## antiparallel AbbA CbbC stacking of bilayer GaSe-prototype InTe, stacking order: bottom → top, anions: uppercase
LDA results
remark: not checked against measurements
VBM relative to the vacuum level above: -5.111 eV
CBM energy referenced to the top-surface vacuum level: -4.166 eV

## SnS-type monolayer of Si2SSe (Si and S above, Si and Se below), polar initial guess, then relaxed
PBEsol with spin-orbit coupling results
remark: not checked against measurements; another form is lower than the polar one
valence band maximum relative to the vacuum above, at 0.74 of the way from Γ to X: -4.509 eV
CBM at 0.80 of Γ→Y vs. vacuum (top surface): -4.010 eV

## bilayer of GaSe-type In2SSe (S-In-In-Se from the bottom) on InSe in AbbA BaaB stacking, atomic planes listed from the bottom, A/B/C for anions, layers strained to share one in-plane unit cell
rev-vdW-DF2 with spin-orbit coupling results
remark: not checked against measurements
VBM relative to the vacuum level above (at 0.15 of the way from Γ to K): -5.813 eV
projected weight of the highest-energy valence band state on layer 1 from the bottom: 58 %
projected weight of the highest-energy valence band state on layer 2 from the bottom: 42 %
CBM at Γ vs. vacuum (top surface): -4.818 eV
layer-projected weight of the conduction band minimum (CBM) on layer 1 from the bottom: 29 %
layer-projected weight of the conduction band minimum (CBM) on layer 2 from the bottom: 71 %

## SnS-structured monolayer PbSnSeTe with Sn and Te uppermost and Pb and Se lowermost, polar initial guess, then relaxed
r2SCAN results
remark: not checked against measurements
VBM relative to the vacuum level above: -4.399 eV
CBM energy referenced to the top-surface vacuum level: -3.447 eV

## ZrSSe (S-Zr-Se upward) on ZrS2, AbC BaC stacked heterobilayer, atomic planes listed from the bottom, A/B/C for anions, layers strained to share one in-plane unit cell
r2SCAN+rVV10 results
remark: not checked against measurements
vacuum-aligned VBM at Γ (upper-side vacuum): -6.199 eV
projected weight of the highest-energy valence band state on layer 1 from the bottom: 0.00 %
projected weight of the highest-energy valence band state on layer 2 from the bottom: 100 %
M-valley conduction band edge E_c relative to the vacuum level on the upper side: -5.316 eV
layer-projected weight of the conduction band minimum (CBM) on layer 1 from the bottom: 98 %
layer-projected weight of the conduction band minimum (CBM) on layer 2 from the bottom: 2 %

## monolayer TaOClI (NbOI2 type, ordered Cl/I bridges, metals paired across the chlorine bridges), polar initial guess, then relaxed
r2SCAN results
remark: not checked against measurements; it has no polar well
VBM relative to the vacuum level above: -5.748 eV
CBM energy referenced to the top-surface vacuum level: -4.627 eV

## SnSSe (S-Sn-Se upward) on HfSe2, AbC BaC stacked heterobilayer, atomic planes listed from the bottom, A/B/C for anions, layers strained to share one in-plane unit cell
LDA results
remark: not checked against measurements; rough, as the gap is nearly or fully closed
VBM relative to the vacuum level above: -5.472 eV
CBM energy referenced to the top-surface vacuum level: -5.347 eV

## antiparallel MgCl2/ZrS2 heterobilayer with AbC AcB stacking (MgCl2 on top), atomic planes listed from the bottom, A/B/C for anions, layers strained to share one in-plane unit cell
HSE06 on r2SCAN+rVV10 geometries results
remark: not checked against measurements
vacuum-aligned VBM at Γ (upper-side vacuum): -7.016 eV
projected weight of the highest-energy valence band state on layer 1 from the bottom: 100 %
projected weight of the highest-energy valence band state on layer 2 from the bottom: 0.00 %
M-valley conduction band edge E_c relative to the vacuum level on the upper side: -5.074 eV
layer-projected weight of the conduction band minimum (CBM) on layer 1 from the bottom: 100 %
layer-projected weight of the conduction band minimum (CBM) on layer 2 from the bottom: 0.00 %